Computed values

GGA-PBEsol predicts that Hf4Nb4MgIn (Cmmm) has a θD from the mean sound velocity of 268.1 K.
HISS gives Cs2LaBiTe4 (P2/m) a computed bandgap energy of 2.22 eV.
GGA-PBEsol predicts that SrCuZnGa2 (I-4m2) (on the lattice of SrAuZnGa2) has an average DOS within approximately ±0.2 eV of the Fermi level of 0.465 states/eV per atom, a Drude ħω_p (rms average over x, y and z) of 5.672 eV, an in-plane Drude plasma frequency of 5.528 eV, an intraband plasma energy for polarisation parallel to the c axis of 5.950 eV, an orientationally averaged ρλ figure of merit of 11.78 10⁻¹⁶ Ω m² and a resistivity–mean free path product in the basal plane of 11.42 10⁻¹⁶ Ω m².
HSE gives CdNiSnSe4 (I-4) (remark: not the ground state) a largest atomic spin magnetic moment of 1.317 Bohr magnetons.
rev-vdW-DF2 gives Pb4SnS4Se (R-3m) (remark: without LO-TO splitting) a top zone-centre optical mode of 221 1/cm.
MS1 gives Ca2Ta2O7 (Fd-3m) a formation energy of -3.12 eV/atom.
HSE gives Zn2SeTe (P3m1) (at a pressure of 1 GPa) a lowest zone-center optical phonon frequency (negative if imaginary) of 28.42 1/cm.
r2SCAN+rVV10 predicts that VPd7 (I4/mmm) has an average DOS within approximately ±0.2 eV of the Fermi level of 0.910 states/eV per atom.
HSE predicts that SrAgSi3 (I4mm) ((110)-plane biaxial strain: -1.2%) (remark: without LO-TO splitting) has a top zone-centre optical mode of 366 1/cm.
DD-r2SCANH predicts that SrBiBS4 (C2/m) has a computed bandgap energy of 2.94 eV.
BLYP gives Na3RbAg2Bi2 (Pm) a mean atomic volume of 33.3 Å³/atom.
GGA-PBEsol gives NiRhAl2 (P3m1) (remark: without LO-TO splitting) a top zone-centre optical mode of 385 1/cm.
HSE gives ZrCuSn (P63mc) ((0001)-plane biaxial strain: +1.5%) (remark: without LO-TO splitting) a top zone-centre optical mode of 201 1/cm.
HSE gives GaIn2AlN4 (Cmmm) (at the lattice parameters of ScIn2AlN4) a computed bandgap energy of 1.44 eV.
r²SCAN gives Ca2YS3 (P-3m1) (+3% uniaxial strain along [0001], other dimensions held) (remark: without LO-TO splitting) a top zone-centre optical mode of 296 1/cm.
HSEsol gives GaAlB3N5 (R3m) a computed bandgap energy of 3.54 eV.
GGA-PBEsol gives PdPtCl6 (R-3) a B0 of 39 GPa.
PET-OMAD-S (machine-learned potential) predicts that CaPdTe (I41md) has a mean atomic volume of 24.5 Å³/atom.
PET-OMAD-S (machine-learned potential) gives GaAl2Sb3 (Immm) a formation energy of 0.04 eV/atom.
rVV10 predicts that CoBr3 (C2/m) (on the lattice of IrBr3) (remark: without LO-TO splitting) has a top zone-centre optical mode of 263 1/cm.
r²SCAN predicts that Sc2SSe2 (R-3m) (remark: doubtful: it includes the strain energy of another functional's geometry) has a formation energy of -1.98 eV/atom.
PET-OMAD-S (machine-learned potential) predicts that GeSi7 (Cm) has a mean atomic volume of 20.3 Å³/atom.
PET-OMAD-S (machine-learned potential) predicts that Pb2MgS2Se (P-3m1) has a lowest zone-center optical phonon frequency (negative if imaginary) of 48.09 1/cm.
r²SCAN gives MgPt2In (Pmm2) a computed bandgap energy of 0.00 eV.
SCAN+rVV10 predicts that Sc2ZrGaC (P4/mmm) has an average DOS within approximately ±0.2 eV of the Fermi level of 0.375 states/eV per atom.
r2SCAN+rVV10 gives V3W5 (Im-3m) a formation energy of -0.09 eV/atom.
r²SCAN predicts that MgGeAs2O8 (C2/m) has a mean atomic volume of 11.3 Å³/atom.
GGA-PBEsol gives LuSe2 (C2/m) a computed bandgap energy of 1.31 eV.
PET-MAD-S 1.6 (machine-learned potential) gives CdLaY (Cmcm) a B0 of 37 GPa.
r2SCAN-L gives LaRu2Cu2C (P4/mmm) (remark: doubtful: it includes the strain energy of another functional's geometry) a formation energy of -0.14 eV/atom.
vdW-DF3-opt1 predicts that AuBiOTe (Cmme) (at a pressure of 3 GPa) has an average DOS within approximately ±0.2 eV of the Fermi level of 0.019 states/eV per atom.
HSE predicts that Na3Mg2BiO6 (C2/m) has a formation energy of -1.84 eV/atom.